CdS (P3121, #152) | PBEsol | total energy per atom referenced to the zinc-blende (B3) structure 87.95 meV atom⁻¹